transition-state theory on optB88-vdW//r²SCAN+rVV10 run on methylated amorphous SiO2 (a model of SiOCH), with 2.8 Si-CH3 and 1.4 OH per nm², trimethylaluminium adsorbed, 1.45 nm² cell (remark: not checked against measurements; one patch of a glass that a learned potential made; the slab may have a lower form) finished: Arrhenius activation energy of molecular desorption (250 °C) = 0.91 eV, log10 of the rate constant of molecular desorption in s⁻¹ (150 °C) = 7.0, log10 of the rate constant of molecular desorption in s⁻¹ (250 °C) = 9.1, log10 of the rate constant of molecular desorption in s⁻¹ (350 °C) = 10.5, log10 of the rate constant of molecular desorption in s⁻¹ (450 °C) = 11.5
transition-state theory on rev-vdW-DF2//r²SCAN+rVV10 run on clean Ru(0001), bis(2,4-dimethylpentadienyl)ruthenium adsorbed on a full inhibitor layer of aniline (bound by aniline → C6H6N* + ½ H2; 1.9 per nm²), 1.57 nm² periodic slab model (remark: not checked against measurements; with estimated vibrations) finished: Arrhenius activation energy of molecular desorption (250 °C) = 0.80 eV, log10 of the rate constant of molecular desorption in s⁻¹ (150 °C) = 9.4, log10 of the rate constant of molecular desorption in s⁻¹ (250 °C) = 11.3, log10 of the rate constant of molecular desorption in s⁻¹ (350 °C) = 12.5
transition-state theory on optB88-vdW//r²SCAN+rVV10 run on clean Mo(110), MoO2Cl2 adsorbed on a full inhibitor layer of methanesulfonic acid (bound by MeSO3H → CH3SO3* + ½ H2; 5.9 per nm²), 1.54 nm² periodic slab model (remark: not checked against measurements; with estimated vibrations) finished: Arrhenius activation energy of molecular desorption (400 °C) = 0.85 eV, log10 of the rate constant of molecular desorption in s⁻¹ (250 °C) = 10.0, log10 of the rate constant of molecular desorption in s⁻¹ (400 °C) = 11.8, log10 of the rate constant of molecular desorption in s⁻¹ (550 °C) = 13.0
transition-state theory on r²SCAN+rVV10 run on clean W(110), methoxo(methyl)bis(methylcyclopentadienyl)hafnium adsorbed on a full inhibitor layer of 3-hexyne (bound by hexyne → C6H9* + ½ H2; 3.4 per nm²), 1.48 nm² periodic slab model (remark: not checked against measurements; with estimated vibrations) finished: Arrhenius activation energy of molecular desorption (250 °C) = 0.63 eV, log10 of the prefactor of molecular desorption in s⁻¹ (250 °C) = 18.8, log10 of the rate constant of molecular desorption in s⁻¹ (150 °C) = 11.3, log10 of the rate constant of molecular desorption in s⁻¹ (250 °C) = 12.7
transition-state theory on optB88-vdW//r²SCAN+rVV10 run on amorphous Si3N4 with 4.3 NH2 and 4.3 NH per 100 Å² of surface, Mo(CO)6 adsorbed on a full inhibitor layer of benzenethiol (bound by PhSH + NH2* → C6H5S* + NH3; 3.4 per nm²), less one molecule per cell,, 1.16 nm² periodic slab model (remark: not checked against measurements; one patch of a glass that a learned potential made; the slab has a lower form; with estimated vibrations) finished: Arrhenius activation energy of molecular desorption (250 °C) = 0.56 eV, log10 of the rate constant of molecular desorption in s⁻¹ (150 °C) = 9.7, log10 of the rate constant of molecular desorption in s⁻¹ (250 °C) = 11.0, log10 of the rate constant of molecular desorption in s⁻¹ (350 °C) = 11.9
transition-state theory on HSE06-D3(BJ)//r²SCAN+rVV10 run on non-crystalline HfO2 with 6.7 surface OH groups per square nanometer, methoxo(methyl)bis(methylcyclopentadienyl)hafnium adsorbed on a full inhibitor layer of aniline (bound by aniline + OH* → C6H6N* + H2O; 4.2 per nm²), 1.19 nm² periodic slab model (remark: not checked against measurements; one patch of a glass that a learned potential made; with estimated vibrations) finished: Arrhenius activation energy of molecular desorption (250 °C) = 0.74 eV, log10 of the rate constant of molecular desorption in s⁻¹ (150 °C) = 9.9, log10 of the rate constant of molecular desorption in s⁻¹ (250 °C) = 11.6, log10 of the rate constant of molecular desorption in s⁻¹ (350 °C) = 12.7
transition-state theory on r²SCAN+rVV10 run on non-crystalline Al2O3 with 7.2 surface OH groups per square nanometer, dicarbonyl(cyclopentadienyl)(ethyl)ruthenium adsorbed, 1.11 nm² periodic slab model (remark: not checked against measurements; includes a surface proton's move; one patch of a glass that a learned potential made; the slab has a lower form) finished: Arrhenius activation energy of molecular desorption (250 °C) = 0.87 eV, log10 of the prefactor of molecular desorption in s⁻¹ (250 °C) = 18.5, log10 of the rate constant of molecular desorption in s⁻¹ (150 °C) = 8.2, log10 of the rate constant of molecular desorption in s⁻¹ (250 °C) = 10.2, log10 of the rate constant of molecular desorption in s⁻¹ (350 °C) = 11.5, log10 of the rate constant of molecular desorption in s⁻¹ (450 °C) = 12.4
transition-state theory on HSE06-D3(BJ)//r²SCAN+rVV10 run on amorphous WO3 with 4.1 OH per nm² (a model of tungsten's native oxide), MoO2Cl2 adsorbed on a full inhibitor layer of ethanol (bound by EtOH + OH* → C2H5O* + H2O; 3.4 per nm²), less one molecule per cell,, 1.46 nm² cell (remark: not checked against measurements; one patch of a glass that a learned potential made; with estimated vibrations) finished: Arrhenius activation energy of molecular desorption (400 °C) = 0.82 eV, log10 of the rate constant of molecular desorption in s⁻¹ (250 °C) = 10.0, log10 of the rate constant of molecular desorption in s⁻¹ (400 °C) = 11.7, log10 of the rate constant of molecular desorption in s⁻¹ (550 °C) = 12.8